Calculations on B diffusion along the Σ5 (310)[001] symmetric tilt grain boundary in bcc Mo with r²SCAN (remark: this method missed its lab check) yield an E_seg relative to the most stable bulk Mo site (negative = bound) of -3.37 eV.